DFT results

With transition-state theory on optB88-vdW//r²SCAN+rVV10, we obtain for the reaction O-H* + Mo(cht)(CO)3 → O-Mo(CO)3(cht·H)* (Mo(cht)(CO)3 = tricarbonyl(cycloheptatriene)molybdenum) at a full inhibitor layer of trimethoxy(propyl)silane (bound by Si(nPr)(OMe)3 + H* → SiC5H13O2* + CH4O; 2.8 per nm²) on amorphous SiO2 film surface with an areal OH density of 4.1/nm² (1.45 nm² supercell, gas pressure 10 Pa) (remark: not checked against measurements; from a constrained structure, not a true saddle; one patch of a glass that a learned potential made; the final products' energy is unknown; the slab has a lower form; with estimated vibrations) a log10 of the net rate per site in s⁻¹, ignoring competing reactions (150 °C) of -25.6, a log10 of the net rate per site in s⁻¹, ignoring competing reactions (250 °C) of -21.0 and a log10 of the net rate per site in s⁻¹, ignoring competing reactions (350 °C) of -17.8.
Calculations on butanethiol adsorbed on m-HfO2(-111) with surface chlorine in both bridging (6.9 nm⁻²) and terminal (2.3 nm⁻²) positions (slab cell with a surface area of 1.31 nm²) with transition-state theory on optB88-vdW//r²SCAN+rVV10 (remark: not checked against measurements; includes the strain of a crowded layer) yield a Arrhenius activation energy of molecular desorption (250 °C) of 0.53 eV, a log10 of the rate constant of molecular desorption in s⁻¹ (150 °C) of 10.5, a log10 of the rate constant of molecular desorption in s⁻¹ (250 °C) of 11.8, a log10 of the rate constant of molecular desorption in s⁻¹ (350 °C) of 12.6 and a log10 of the rate constant of molecular desorption in s⁻¹ (450 °C) of 13.1.
Calculations on Ba1 Ge1 Mg1 (P4/nmm, tetragonal) (r²SCAN geometry) with HSE06 (remark: its Fermi surface is small, so slight doping could change this greatly) yield a product ρλ of resistivity and mean free path (constant mean free path, along a) of 150 ×10⁻¹⁶ Ω m², a product ρλ of resistivity and mean free path (constant mean free path, along c) of 368 ×10⁻¹⁶ Ω m² and a product ρλ of resistivity and mean free path (constant mean free path, from the conductivity's mean over directions) of 187 ×10⁻¹⁶ Ω m².
Calculations on an inhibitor layer of trimethoxy(phenyl)silane (bound by SiPh(OMe)3 → SiC9H13O3* + ½ H2) on pristine W(110) (slab cell with a surface area of 1.48 nm²) with rev-vdW-DF2//r²SCAN+rVV10 (remark: r2SCAN+rVV10 missed its lab check on layers' densities and losses; a molecule has in effect broken) yield a saturation coverage (until sites run out or further molecules gain over 2.0 eV less than the first) of 1.3 molecules per nm².